Relaxed structures from a DFT study of SiH3Cl adsorbed on Co/Si-terminated CoSi(100) precovered with 3.4 CO per nm²

They can include metastable forms and reference structures, such as a clean host or a free molecule. Learned potentials proposed many of the starting structures, and made any amorphous part.

A slab (C4ClCo48H3O4Si49), relaxed in rev-vdW-DF2 with the first 48 atoms held:
109
Lattice="12.4992 0 0 -3.1248 9.3744 0 0 0 27.5" pbc="T T F"
Co 0 2.219 6
Co 6.25 2.219 6
Co 3.125 5.344 6
Co 9.374 5.344 6
Co 0 8.469 6
Co 6.25 8.469 6
Si 0.983 0 6.055
Si 7.232 0 6.055
Si 4.107 3.125 6.055
Si 10.357 3.125 6.055
Si 0.983 6.25 6.055
Si 7.232 6.25 6.055
Si 4.687 0.58 6.874
Si 10.937 0.58 6.874
Co 2.468 1.562 6.929
Co 8.718 1.562 6.929
Si 1.562 3.704 6.874
Si 7.812 3.704 6.874
Co -0.657 4.687 6.929
Co 5.593 4.687 6.929
Si -1.562 6.829 6.874
Si 4.687 6.829 6.874
Co 2.468 7.812 6.929
Co 8.718 7.812 6.929
Co 4.687 2.468 8.21
Co 10.937 2.468 8.21
Co 1.562 5.593 8.21
Co 7.812 5.593 8.21
Co -1.562 8.718 8.21
Co 4.687 8.718 8.21
Si 0.58 1.562 8.264
Si 6.829 1.562 8.264
Si 3.704 4.687 8.264
Si 9.954 4.687 8.264
Si 0.58 7.812 8.264
Si 6.829 7.812 8.264
Co 5.344 0 9.138
Co 11.594 0 9.138
Si 3.125 0.983 9.084
Si 9.374 0.983 9.084
Co 2.219 3.125 9.138
Co 8.469 3.125 9.138
Si 0 4.107 9.084
Si 6.25 4.107 9.084
Co -0.906 6.25 9.138
Co 5.344 6.25 9.138
Si 3.125 7.232 9.084
Si 9.374 7.232 9.084
Co 0.014 2.219 10.421
Co 6.258 2.219 10.417
Co 3.134 5.343 10.416
Co 9.385 5.34 10.422
Co 0.017 8.475 10.426
Co 6.274 8.467 10.413
Si 0.991 0.004 10.496
Si 4.106 3.136 10.484
Si 10.364 3.128 10.496
Si 0.985 6.259 10.498
Si 7.238 6.251 10.492
Si 4.118 9.37 10.472
Si 4.693 0.56 11.315
Si 10.961 0.565 11.292
Co 8.723 1.566 11.335
Si 1.574 3.694 11.295
Si 7.824 3.689 11.3
Co -0.668 4.689 11.35
Co 5.583 4.703 11.339
Si -1.545 6.812 11.295
Si 4.694 6.817 11.29
Co 2.47 7.813 11.336
Co 8.714 7.81 11.343
Co 2.46 1.565 11.361
Co 10.974 2.427 12.617
Co 4.715 2.474 12.582
Co 7.846 5.545 12.61
Co 1.599 5.569 12.605
Co -1.515 8.677 12.601
Co 4.743 8.69 12.573
Si 6.829 1.504 12.733
Si 0.602 1.479 12.886
Si 3.711 4.639 12.874
Si 9.952 4.583 12.893
Si 6.848 7.737 12.858
Si 0.618 7.761 12.915
Si 9.449 0.856 13.422
Si 0.071 4 13.428
Si 6.289 4.017 13.435
Si 9.45 7.114 13.422
Si 3.189 7.169 13.443
Si 3.223 0.888 13.46
Co 2.25 9.308 13.535
Co 8.43 2.941 13.625
Co 2.233 2.995 13.568
Co -0.897 6.105 13.569
Co 5.355 6.136 13.566
Co 8.492 9.222 13.568
H 8.925 3.49 14.962
C 2.352 3.143 15.313
C -0.785 6.252 15.312
C 5.513 6.332 15.303
C 8.565 9.347 15.317
Si 7.722 2.222 15.629
Cl 6.089 0.623 15.652
O 5.641 6.492 16.439
O 11.739 0.067 16.467
H 8.667 1.485 16.521
H 6.964 3.194 16.474
O 2.435 3.259 16.459
O -0.715 6.358 16.46

A slab (C4ClCo48H3O4Si49), relaxed in rev-vdW-DF2 with the first 48 atoms held:
109
Lattice="12.4992 0 0 -3.1248 9.3744 0 0 0 27.5" pbc="T T F"
Co 0 2.219 6
Co 6.25 2.219 6
Co 3.125 5.344 6
Co 9.374 5.344 6
Co 0 8.469 6
Co 6.25 8.469 6
Si 0.983 0 6.055
Si 7.232 0 6.055
Si 4.107 3.125 6.055
Si 10.357 3.125 6.055
Si 0.983 6.25 6.055
Si 7.232 6.25 6.055
Si 4.687 0.58 6.874
Si 10.937 0.58 6.874
Co 2.468 1.562 6.929
Co 8.718 1.562 6.929
Si 1.562 3.704 6.874
Si 7.812 3.704 6.874
Co -0.657 4.687 6.929
Co 5.593 4.687 6.929
Si -1.562 6.829 6.874
Si 4.687 6.829 6.874
Co 2.468 7.812 6.929
Co 8.718 7.812 6.929
Co 4.687 2.468 8.21
Co 10.937 2.468 8.21
Co 1.562 5.593 8.21
Co 7.812 5.593 8.21
Co -1.562 8.718 8.21
Co 4.687 8.718 8.21
Si 0.58 1.562 8.264
Si 6.829 1.562 8.264
Si 3.704 4.687 8.264
Si 9.954 4.687 8.264
Si 0.58 7.812 8.264
Si 6.829 7.812 8.264
Co 5.344 0 9.138
Co 11.594 0 9.138
Si 3.125 0.983 9.084
Si 9.374 0.983 9.084
Co 2.219 3.125 9.138
Co 8.469 3.125 9.138
Si 0 4.107 9.084
Si 6.25 4.107 9.084
Co -0.906 6.25 9.138
Co 5.344 6.25 9.138
Si 3.125 7.232 9.084
Si 9.374 7.232 9.084
Co 0.014 2.219 10.421
Co 6.258 2.219 10.417
Co 3.134 5.343 10.416
Co 9.385 5.34 10.422
Co 0.016 8.475 10.425
Co 6.274 8.467 10.413
Si 0.99 0.005 10.496
Si 4.106 3.136 10.483
Si 10.364 3.128 10.496
Si 0.985 6.26 10.497
Si 7.237 6.252 10.493
Si 4.118 9.37 10.473
Si 4.692 0.56 11.316
Si 10.961 0.565 11.293
Co 8.723 1.566 11.336
Si 1.574 3.695 11.294
Si 7.824 3.689 11.3
Co -0.669 4.689 11.349
Co 5.584 4.702 11.338
Si -1.546 6.813 11.295
Si 4.694 6.817 11.29
Co 2.47 7.814 11.335
Co 8.713 7.81 11.344
Co 2.46 1.566 11.361
Co 10.974 2.428 12.616
Co 4.714 2.474 12.582
Co 7.846 5.546 12.611
Co 1.599 5.571 12.603
Co -1.515 8.677 12.601
Co 4.743 8.688 12.574
Si 6.829 1.503 12.733
Si 0.603 1.48 12.884
Si 3.71 4.64 12.869
Si 9.951 4.584 12.893
Si 6.848 7.736 12.865
Si 0.617 7.762 12.914
Si 9.45 0.856 13.423
Si 0.07 4.001 13.427
Si 6.289 4.015 13.434
Si 9.45 7.115 13.424
Si 3.188 7.17 13.443
Si 3.221 0.89 13.463
Co 2.25 9.309 13.535
Co 8.43 2.94 13.625
Co 2.233 2.999 13.567
Co -0.897 6.106 13.569
Co 5.352 6.133 13.567
Co 8.494 9.225 13.568
H 8.925 3.489 14.963
C 2.352 3.178 15.309
C -0.779 6.253 15.312
C 5.485 6.299 15.309
C 8.585 9.372 15.314
Si 7.719 2.225 15.629
Cl 6.088 0.624 15.653
O 11.775 0.113 16.462
H 8.661 1.491 16.526
H 6.956 3.199 16.469
O 2.433 3.324 16.452
O -0.705 6.359 16.46
O 5.59 6.43 16.451

A slab (C4ClCo48H3O4Si49), relaxed in rev-vdW-DF2 with the first 48 atoms held:
109
Lattice="12.4992 0 0 -3.1248 9.3744 0 0 0 27.5" pbc="T T F"
Co 0 2.219 6
Co 6.25 2.219 6
Co 3.125 5.344 6
Co 9.374 5.344 6
Co 0 8.469 6
Co 6.25 8.469 6
Si 0.983 0 6.055
Si 7.232 0 6.055
Si 4.107 3.125 6.055
Si 10.357 3.125 6.055
Si 0.983 6.25 6.055
Si 7.232 6.25 6.055
Si 4.687 0.58 6.874
Si 10.937 0.58 6.874
Co 2.468 1.562 6.929
Co 8.718 1.562 6.929
Si 1.562 3.704 6.874
Si 7.812 3.704 6.874
Co -0.657 4.687 6.929
Co 5.593 4.687 6.929
Si -1.562 6.829 6.874
Si 4.687 6.829 6.874
Co 2.468 7.812 6.929
Co 8.718 7.812 6.929
Co 4.687 2.468 8.21
Co 10.937 2.468 8.21
Co 1.562 5.593 8.21
Co 7.812 5.593 8.21
Co -1.562 8.718 8.21
Co 4.687 8.718 8.21
Si 0.58 1.562 8.264
Si 6.829 1.562 8.264
Si 3.704 4.687 8.264
Si 9.954 4.687 8.264
Si 0.58 7.812 8.264
Si 6.829 7.812 8.264
Co 5.344 0 9.138
Co 11.594 0 9.138
Si 3.125 0.983 9.084
Si 9.374 0.983 9.084
Co 2.219 3.125 9.138
Co 8.469 3.125 9.138
Si 0 4.107 9.084
Si 6.25 4.107 9.084
Co -0.906 6.25 9.138
Co 5.344 6.25 9.138
Si 3.125 7.232 9.084
Si 9.374 7.232 9.084
Co 0.016 2.211 10.416
Co 6.262 2.221 10.421
Co 9.386 5.341 10.426
Co 3.136 5.35 10.425
Co 0.012 8.466 10.423
Co 6.26 8.472 10.42
Si 7.235 0.007 10.492
Si 4.114 3.131 10.492
Si 10.364 3.118 10.478
Si 0.988 6.256 10.494
Si 7.234 6.261 10.488
Si -2.135 9.372 10.498
Si 4.7 0.561 11.297
Si 10.951 0.569 11.291
Co 2.47 1.561 11.347
Co 8.712 1.576 11.348
Si 1.588 3.689 11.287
Si 7.817 3.692 11.299
Co -0.64 4.662 11.309
Co 5.582 4.697 11.35
Si -1.534 6.804 11.316
Si 4.699 6.823 11.296
Co 8.711 7.824 11.335
Co 2.453 7.817 11.358
Co 4.74 2.44 12.603
Co 10.978 2.437 12.6
Co 1.602 5.564 12.615
Co 7.829 5.57 12.598
Co -1.516 8.691 12.62
Co 4.726 8.7 12.602
Si 9.94 4.613 12.767
Si 0.601 1.484 12.881
Si 6.856 1.507 12.859
Si 3.722 4.613 12.879
Si 0.58 7.703 12.946
Si 6.841 7.747 12.875
Si 3.21 0.87 13.43
Si 9.449 0.882 13.426
Si 0.096 3.98 13.386
Si 6.315 4.017 13.442
Si 3.193 7.134 13.432
Si 9.429 7.141 13.409
Co -0.964 6.059 13.5
Co 2.25 2.973 13.564
Co 8.503 3.016 13.615
Co 5.347 6.125 13.573
Co 2.243 9.246 13.57
Co 8.472 9.253 13.561
H 8.039 2.499 14.968
C 5.487 0.022 15.312
C 2.341 3.125 15.31
C 5.449 6.258 15.321
C 8.59 9.363 15.31
Si 9.3 3.779 15.586
Cl -1.552 5.396 15.704
H 10.053 2.812 16.437
H 8.339 4.542 16.437
O 11.802 0.08 16.458
O 5.586 0.156 16.455
O 2.413 3.247 16.456
O 5.519 6.367 16.468

A slab (C4ClCo48H3O4Si49), relaxed in rev-vdW-DF2 with the first 48 atoms held:
109
Lattice="12.4992 0 0 -3.1248 9.3744 0 0 0 27.5" pbc="T T F"
Co 0 2.219 6
Co 6.25 2.219 6
Co 3.125 5.344 6
Co 9.374 5.344 6
Co 0 8.469 6
Co 6.25 8.469 6
Si 0.983 0 6.055
Si 7.232 0 6.055
Si 4.107 3.125 6.055
Si 10.357 3.125 6.055
Si 0.983 6.25 6.055
Si 7.232 6.25 6.055
Si 4.687 0.58 6.874
Si 10.937 0.58 6.874
Co 2.468 1.562 6.929
Co 8.718 1.562 6.929
Si 1.562 3.704 6.874
Si 7.812 3.704 6.874
Co -0.657 4.687 6.929
Co 5.593 4.687 6.929
Si -1.562 6.829 6.874
Si 4.687 6.829 6.874
Co 2.468 7.812 6.929
Co 8.718 7.812 6.929
Co 4.687 2.468 8.21
Co 10.937 2.468 8.21
Co 1.562 5.593 8.21
Co 7.812 5.593 8.21
Co -1.562 8.718 8.21
Co 4.687 8.718 8.21
Si 0.58 1.562 8.264
Si 6.829 1.562 8.264
Si 3.704 4.687 8.264
Si 9.954 4.687 8.264
Si 0.58 7.812 8.264
Si 6.829 7.812 8.264
Co 5.344 0 9.138
Co 11.594 0 9.138
Si 3.125 0.983 9.084
Si 9.374 0.983 9.084
Co 2.219 3.125 9.138
Co 8.469 3.125 9.138
Si 0 4.107 9.084
Si 6.25 4.107 9.084
Co -0.906 6.25 9.138
Co 5.344 6.25 9.138
Si 3.125 7.232 9.084
Si 9.374 7.232 9.084
Co 0.017 2.22 10.416
Co 6.258 2.222 10.422
Co 3.142 5.332 10.414
Co 9.388 5.353 10.421
Co 0.01 8.475 10.427
Co 6.259 8.475 10.429
Si 0.983 0.001 10.507
Si 7.232 0.002 10.497
Si 4.112 3.125 10.501
Si 10.362 3.132 10.481
Si 0.986 6.251 10.482
Si 7.237 6.265 10.495
Si 4.696 0.558 11.304
Si 10.945 0.569 11.29
Co 8.702 1.577 11.343
Si 1.585 3.688 11.288
Si 7.826 3.701 11.289
Co -0.657 4.688 11.33
Co 5.593 4.696 11.345
Si -1.543 6.819 11.292
Si 4.695 6.816 11.304
Co 2.48 7.778 11.293
Co 2.47 1.558 11.363
Co 8.705 7.815 11.374
Co 10.981 2.446 12.581
Co 4.736 2.459 12.619
Co 1.615 5.571 12.586
Co 7.856 5.575 12.6
Co -1.547 8.669 12.623
Co 4.718 8.692 12.62
Si 0.609 1.49 12.865
Si 6.854 1.504 12.89
Si 3.72 4.63 12.873
Si 9.976 4.624 12.854
Si 0.597 7.76 12.873
Si 6.842 7.751 12.889
Si 9.424 0.9 13.426
Si 0.084 3.996 13.403
Si 6.338 4.009 13.427
Si 3.171 7.17 13.43
Co 2.196 9.291 13.414
Si 3.217 0.876 13.477
Co -0.857 6.096 13.54
Si 9.461 7.1 13.496
Co 2.225 3.004 13.558
Co 8.499 3.008 13.565
Co 5.361 6.097 13.579
Co 8.435 9.325 13.559
H 11.588 0.693 14.885
H 9.119 6.849 15.225
C 2.33 3.111 15.309
C 8.64 3.17 15.303
C -0.673 6.107 15.282
C 5.322 6.137 15.33
Si 8.679 8.391 15.537
O 8.757 3.305 16.445
O -0.527 6.083 16.427
H 7.509 8.068 16.398
O 2.399 3.203 16.458
O 5.277 6.155 16.485
Cl -2.265 8.961 16.776

A slab (C4ClCo48H3O4Si49), relaxed in rev-vdW-DF2 with the first 48 atoms held:
109
Lattice="12.4992 0 0 -3.1248 9.3744 0 0 0 27.5" pbc="T T F"
Co 0 2.219 6
Co 6.25 2.219 6
Co 3.125 5.344 6
Co 9.374 5.344 6
Co 0 8.469 6
Co 6.25 8.469 6
Si 0.983 0 6.055
Si 7.232 0 6.055
Si 4.107 3.125 6.055
Si 10.357 3.125 6.055
Si 0.983 6.25 6.055
Si 7.232 6.25 6.055
Si 4.687 0.58 6.874
Si 10.937 0.58 6.874
Co 2.468 1.562 6.929
Co 8.718 1.562 6.929
Si 1.562 3.704 6.874
Si 7.812 3.704 6.874
Co -0.657 4.687 6.929
Co 5.593 4.687 6.929
Si -1.562 6.829 6.874
Si 4.687 6.829 6.874
Co 2.468 7.812 6.929
Co 8.718 7.812 6.929
Co 4.687 2.468 8.21
Co 10.937 2.468 8.21
Co 1.562 5.593 8.21
Co 7.812 5.593 8.21
Co -1.562 8.718 8.21
Co 4.687 8.718 8.21
Si 0.58 1.562 8.264
Si 6.829 1.562 8.264
Si 3.704 4.687 8.264
Si 9.954 4.687 8.264
Si 0.58 7.812 8.264
Si 6.829 7.812 8.264
Co 5.344 0 9.138
Co 11.594 0 9.138
Si 3.125 0.983 9.084
Si 9.374 0.983 9.084
Co 2.219 3.125 9.138
Co 8.469 3.125 9.138
Si 0 4.107 9.084
Si 6.25 4.107 9.084
Co -0.906 6.25 9.138
Co 5.344 6.25 9.138
Si 3.125 7.232 9.084
Si 9.374 7.232 9.084
Co 0.019 2.227 10.424
Co 6.263 2.228 10.435
Co 3.137 5.345 10.423
Co 9.387 5.342 10.423
Co 0.012 8.456 10.414
Co 6.26 8.468 10.417
Si 0.985 0.001 10.483
Si 7.233 0.012 10.491
Si 4.112 3.126 10.499
Si 10.366 3.13 10.485
Si 0.988 6.248 10.496
Si 7.237 6.256 10.488
Si 4.695 0.564 11.304
Si 10.95 0.572 11.292
Co 2.482 1.528 11.292
Co 8.715 1.56 11.329
Si 1.578 3.684 11.303
Si 7.829 3.687 11.319
Si -1.548 6.817 11.291
Si 4.705 6.821 11.289
Co 2.464 7.816 11.34
Co 8.711 7.824 11.338
Co -0.65 4.689 11.355
Co 5.587 4.693 11.357
Co 4.722 2.437 12.621
Co 10.976 2.446 12.589
Co 1.614 5.586 12.617
Co 7.855 5.59 12.598
Co -1.521 8.699 12.595
Co 4.725 8.697 12.598
Si 9.971 4.621 12.815
Si 0.601 1.511 12.863
Si 6.849 1.496 12.899
Si 3.735 4.621 12.886
Si 0.584 7.752 12.854
Si 6.844 7.759 12.859
Si 3.169 0.919 13.431
Si 9.442 0.902 13.414
Co 2.201 3.043 13.414
Si 6.335 4.013 13.442
Si 3.211 7.129 13.421
Si 9.444 7.142 13.427
Co 8.468 3.028 13.531
Si 0.098 4.008 13.469
Co -0.905 6.13 13.559
Co 5.37 6.132 13.567
Co 2.225 9.212 13.576
Co 8.484 9.251 13.563
C 11.688 0.043 15.304
C -0.809 6.236 15.308
C 5.477 6.259 15.308
C 2.165 9.187 15.319
Cl 8.938 3.465 15.835
H 8.058 0.767 16.393
H 6.278 2.495 16.38
O 11.724 0.171 16.454
O -0.741 6.334 16.458
O 5.561 6.366 16.458
O 2.101 9.149 16.477
Si 7.642 2.123 16.831
H 7.851 2.352 18.283

A slab (C4Co48O4Si48), relaxed in rev-vdW-DF2 with the first 48 atoms held:
104
Lattice="12.4992 0 0 -3.1248 9.3744 0 0 0 27.5" pbc="T T F"
Co 0 2.219 6
Co 6.25 2.219 6
Co 3.125 5.344 6
Co 9.374 5.344 6
Co 0 8.469 6
Co 6.25 8.469 6
Si 0.983 0 6.055
Si 7.232 0 6.055
Si 4.107 3.125 6.055
Si 10.357 3.125 6.055
Si 0.983 6.25 6.055
Si 7.232 6.25 6.055
Si 4.687 0.58 6.874
Si 10.937 0.58 6.874
Co 2.468 1.562 6.929
Co 8.718 1.562 6.929
Si 1.562 3.704 6.874
Si 7.812 3.704 6.874
Co -0.657 4.687 6.929
Co 5.593 4.687 6.929
Si -1.562 6.829 6.874
Si 4.687 6.829 6.874
Co 2.468 7.812 6.929
Co 8.718 7.812 6.929
Co 4.687 2.468 8.21
Co 10.937 2.468 8.21
Co 1.562 5.593 8.21
Co 7.812 5.593 8.21
Co -1.562 8.718 8.21
Co 4.687 8.718 8.21
Si 0.58 1.562 8.264
Si 6.829 1.562 8.264
Si 3.704 4.687 8.264
Si 9.954 4.687 8.264
Si 0.58 7.812 8.264
Si 6.829 7.812 8.264
Co 5.344 0 9.138
Co 11.594 0 9.138
Si 3.125 0.983 9.084
Si 9.374 0.983 9.084
Co 2.219 3.125 9.138
Co 8.469 3.125 9.138
Si 0 4.107 9.084
Si 6.25 4.107 9.084
Co -0.906 6.25 9.138
Co 5.344 6.25 9.138
Si 3.125 7.232 9.084
Si 9.374 7.232 9.084
Co 0.011 2.227 10.425
Co 6.264 2.225 10.429
Co 3.139 5.335 10.414
Co 9.385 5.346 10.423
Co 0.018 8.478 10.426
Co 6.26 8.461 10.418
Si 0.987 0.013 10.491
Si 4.112 3.131 10.498
Si 10.361 3.126 10.497
Si 0.987 6.252 10.483
Si 7.233 6.253 10.498
Si 4.11 9.369 10.488
Si 4.699 0.563 11.305
Si 10.949 0.569 11.302
Co 8.734 1.529 11.301
Si 1.58 3.695 11.295
Si 7.826 3.687 11.302
Co -0.662 4.696 11.347
Si -1.546 6.822 11.291
Si 4.696 6.817 11.302
Co 2.484 7.783 11.294
Co 8.71 7.818 11.339
Co 2.462 1.567 11.358
Co 5.596 4.692 11.355
Co 4.727 2.467 12.606
Co 10.983 2.451 12.622
Co 1.611 5.581 12.592
Co 7.867 5.591 12.616
Co -1.523 8.695 12.59
Co 4.73 8.707 12.611
Si 0.604 1.489 12.873
Si 6.853 1.524 12.856
Si 3.723 4.636 12.872
Si 9.984 4.631 12.876
Si 0.607 7.768 12.856
Si 6.842 7.759 12.872
Si 9.439 0.919 13.432
Co 8.462 3.046 13.413
Si 0.081 4.02 13.43
Si 9.462 7.141 13.426
Si 3.182 7.179 13.435
Co 2.204 9.302 13.422
Si 3.224 0.894 13.47
Si 6.355 4.019 13.467
Co 2.226 3.013 13.562
Co -0.873 6.131 13.559
Co 5.356 6.128 13.557
Co 8.495 9.233 13.566
C 2.341 3.145 15.31
C 5.432 6.245 15.308
C -0.76 6.279 15.303
C 8.57 9.372 15.314
O -0.679 6.394 16.449
O 11.755 0.107 16.462
O 2.422 3.259 16.456
O 5.489 6.344 16.457
